DFT results

Formula	Space group	System	Theory	d$_{max}$ from Zr to its first coordination shell [Å]	Average transverse strain [%]
orthorhombic ZrTe$_{5}$	Cmcm	-1.5% uniaxial strain along [001]	r²SCAN+D3(BJ)	3.010	0.288